DFT results

Within RPBE//r²SCAN+rVV10, the removal of one surface atom as MoCl4(g) on initially bare Mo(100), after adsorbing 20.2 Cl per nm² (0.79 nm² cell) (remark: not checked against measurements; a rebuilt layer, which a real surface needn't reach; an upper bound; its electronic state is in doubt; r2SCAN+rVV10's magnetism here may be an artefact) is found to have an energy of removal at the most favourable site found, using surface ligands where any are needed of -0.19 eV.
Within HSE06//r²SCAN+rVV10, the removal of one surface atom as MoO3(g) on structure obtained from a monolayer of MoS2 by exchanging 5.7 S/nm² for 2 O apiece (1.40 nm^2 surface supercell) (remark: not checked against measurements; a rebuilt layer, which a real surface needn't reach; an upper bound) is found to have an energy of removal at the most favourable site found, using surface ligands where any are needed of 6.38 eV.